DFT results

Within r2SCAN, interstitial Fe in rutile SnO2 [P42/mnm] (remark: a lower state may be missing) is found to have a unpaired electrons (charge +4) of 2, a unpaired electrons (charge +3) of 5, a unpaired electrons (charge +2) of 4, a local moment on the Fe atom (charge +4, in its PAW sphere) of 1.81 μB, a local moment on the Fe atom (charge +3, in its PAW sphere) of 4.06 μB and a local moment on the Fe atom (charge +2, in its PAW sphere) of 3.55 μB.

Mo at an interstitial site (Moᵢ) in lead zirconate titanate 50/50 (Pb₂ZrTiO₆) [R3m] was studied in r2SCAN (remark: the spin is unsure; a lower state may be missing), where its unpaired electrons (charge +6) equals 0.0, its unpaired electrons (charge +5) equals 1, its unpaired electrons (charge +4) equals 2, its unpaired electrons (charge +3) equals 3, its unpaired electrons (charge +2) equals 4 and its unpaired electrons (charge +1) equals 3.

Within r2SCAN+rVV10, a vanadium-on-B substitution in hexagonal boron nitride is found to have a unpaired electrons (charge +2) of 0.0, a unpaired electrons (charge +1) of 1, a unpaired electrons (charge 0) of 2, a unpaired electrons (charge -1) of 3, a local moment on the V atom (charge +1, in its PAW sphere) of 0.97 μB and a local moment on the V atom (charge 0, in its PAW sphere) of 1.70 μB.

Au on Zr's site in HfZrO4 [P21] (an ordered alloy) was studied in r2SCAN (remark: the spin is unsure), where its unpaired electrons (charge +1) equals 0.0, its unpaired electrons (charge 0) equals 1, its unpaired electrons (charge -1) equals 0.0, its unpaired electrons (charge -2) equals 1, its unpaired electrons (charge -3) equals 0.0 and its local moment on the Au atom (charge 0, in its PAW sphere) equals 0.31 μB.

A P-on-Mo substitution (PMo) in 2H-moly disulfide [P6₃/mmc] was studied in r2SCAN+rVV10, where its unpaired electrons (charge 0) equals 1, its unpaired electrons (charge -1) equals 0.0 and its local moment on the P atom (charge 0, in its PAW sphere) equals 0.01 μB.

Pd at an interstitial site (Pdᵢ) in B1 magnesium monoxide was studied in r2SCAN (remark: the spin is unsure; a lower state may be missing), where its unpaired electrons (charge +3) equals 1, its unpaired electrons (charge +2) equals 0.0, its unpaired electrons (charge +1) equals 1, its unpaired electrons (charge 0) equals 0.0, its local moment on the Pd atom (charge +3, in its PAW sphere) equals 0.47 μB and its local moment on the Pd atom (charge +1, in its PAW sphere) equals 0.60 μB.

Zn at an interstitial site (Znᵢ) in macedonite (lead(II) titanate) was studied in r2SCAN (remark: a lower state may be missing), where its unpaired electrons (charge +2) equals 0.0 and its unpaired electrons (charge +1) equals 1.

Mo at an interstitial site (Moᵢ) in ScAl₇N₈ [Cm] (ordered alloy) was studied in r2SCAN (remark: the spin is unsure; a lower state may be missing), where its unpaired electrons (charge +5) equals 1, its unpaired electrons (charge +3) equals 3, its unpaired electrons (charge +2) equals 2, its unpaired electrons (charge +1) equals 1, its unpaired electrons (charge 0) equals 0.0 and its local moment on the Mo atom (charge +5, in its PAW sphere) equals 0.67 μB.

Within r2SCAN, a Ge-on-B substitution (GeB) in Al₇BN₈ [Cm] (ordered alloy) is found to have a unpaired electrons (charge +1) of 0.0, a unpaired electrons (charge 0) of 1 and a unpaired electrons (charge -1) of 0.0.

Within r2SCAN, a Co-on-Ti substitution (CoTi) in cubic strontium titanium trioxide is found to have a unpaired electrons (charge +2) of 3, a unpaired electrons (charge +1) of 2, a unpaired electrons (charge 0) of 1, a unpaired electrons (charge -1) of 0.0, a unpaired electrons (charge -2) of 3 and a unpaired electrons (charge -3) of 2.

Within r2SCAN, Si at an interstitial site (Siᵢ) in quartz-type germanium(IV) oxide (remark: the spin is unsure; a lower state may be missing; the guest may have taken a host atom's site) is found to have a unpaired electrons (charge +4) of 0.0, a unpaired electrons (charge +3) of 1 and a unpaired electrons (charge +2) of 0.0.

Within r2SCAN, Ta on Zr's site in monoclinic ZrO2 [P21/c] is found to have a unpaired electrons (charge +1) of 0.0 and a unpaired electrons (charge 0) of 1.

Within r2SCAN, a vanadium-on-Ga substitution in cubic gallium monoarsenide is found to have a unpaired electrons (charge 0) of 2, a unpaired electrons (charge -1) of 3, a local moment on the V atom (charge 0, in its PAW sphere) of 1.95 μB and a local moment on the V atom (charge -1, in its PAW sphere) of 2.35 μB.

Within r2SCAN, a W-on-B substitution (WB) in cubic boron monoarsenide [F4̄3m] (remark: the spin is unsure) is found to have a unpaired electrons (charge +1) of 0.0, a unpaired electrons (charge 0) of 1, a unpaired electrons (charge -1) of 0.0, a unpaired electrons (charge -2) of 1, a local moment on the W atom (charge 0, in its PAW sphere) of 0.32 μB and a local moment on the W atom (charge -2, in its PAW sphere) of 0.29 μB.

Within r2SCAN+rVV10, a H-on-Se substitution (HSe) in cristobalite-like germanium(IV) selenide [I4̄2d] is found to have a unpaired electrons (charge +1) of 0.0, a unpaired electrons (charge 0) of 1, a unpaired electrons (charge -1) of 0.0 and a local moment on the H atom (charge 0, in its PAW sphere) of -0.01 μB.

Within r2SCAN, Co on Al's site in InAl7N8 [Cm] (an ordered alloy, on the 4b site with 4 N neighbours at a mean 1.89 Å) is found to have a unpaired electrons (charge +2) of 0.0, a unpaired electrons (charge 0) of 4, a unpaired electrons (charge -1) of 3, a local moment on the Co atom (charge 0, in its PAW sphere) of 2.83 μB and a local moment on the Co atom (charge -1, in its PAW sphere) of 2.48 μB.

A N-on-F substitution (NF) in fluorite calcium difluoride was studied in r2SCAN (remark: the spin is unsure), where its unpaired electrons (charge +3) equals 1, its unpaired electrons (charge +2) equals 0.0, its unpaired electrons (charge +1) equals 1, its unpaired electrons (charge 0) equals 2, its unpaired electrons (charge -1) equals 1 and its unpaired electrons (charge -2) equals 0.0.

A substitutional Be impurity (BeSi) in diamond cubic elemental silicon [Fd3̄m] was studied in r2SCAN (remark: the spin is unsure), where its unpaired electrons (charge -1) equals 1, its unpaired electrons (charge -2) equals 0.0 and its local moment on the Be atom (charge -1, in its PAW sphere) equals 0.06 μB.

Within r2SCAN, a P-on-Al substitution (PAl) in CuAu-ordered GaAlAs₂ (ordered alloy) is found to have a unpaired electrons (charge +2) of 0.0, a unpaired electrons (charge +1) of 1, a unpaired electrons (charge 0) of 0.0, a unpaired electrons (charge -1) of 1, a local moment on the P atom (charge +1, in its PAW sphere) of 0.11 μB and a local moment on the P atom (charge -1, in its PAW sphere) of 0.18 μB.

Within r2SCAN+rVV10, Al on Mo's site in 2H-MoTe2 [P63/mmc] (remark: the spin is unsure) is found to have a unpaired electrons (charge -1) of 2, a unpaired electrons (charge -2) of 1, a local moment on the Al atom (charge -1, in its PAW sphere) of -0.01 μB and a local moment on the Al atom (charge -2, in its PAW sphere) of 0.00 μB.

An Ag-on-Al substitution (AgAl) in wurtzite aluminium nitride [P6₃mc] was studied in r2SCAN (remark: the spin is unsure), where its unpaired electrons (charge +1) equals 3, its unpaired electrons (charge 0) equals 2, its unpaired electrons (charge -1) equals 1, its unpaired electrons (charge -2) equals 0.0, its local moment on the Ag atom (charge +1, in its PAW sphere) equals 0.57 μB and its local moment on the Ag atom (charge 0, in its PAW sphere) equals 0.45 μB.

A Cl-on-C substitution (ClC) in tetraboron carbide (B₄C) [Cm] (at the 2a Wyckoff position with 4 B nearest neighbours, average distance 1.56 Å) was studied in r2SCAN, where its unpaired electrons (charge +3) equals 0.0, its unpaired electrons (charge +2) equals 1, its unpaired electrons (charge +1) equals 0.0, its unpaired electrons (charge 0) equals 1, its unpaired electrons (charge -2) equals 1 and its local moment on the Cl atom (charge +2, in its PAW sphere) equals 0.00 μB.

An In-on-Ge substitution (InGe) in GeSi₃ [P4̄m2] (ordered alloy) was studied in r2SCAN, where its unpaired electrons (charge 0) equals 1, its unpaired electrons (charge -1) equals 0.0 and its local moment on the In atom (charge 0, in its PAW sphere) equals 0.06 μB.

Interstitial Cl in bixbyite In2O3 [Ia-3] was studied in r2SCAN (remark: the spin is unsure; a lower state may be missing), where its unpaired electrons (charge +3) equals 0.0, its unpaired electrons (charge +1) equals 0.0, its unpaired electrons (charge 0) equals 1, its unpaired electrons (charge -1) equals 0.0 and its local moment on the Cl atom (charge 0, in its PAW sphere) equals 0.21 μB.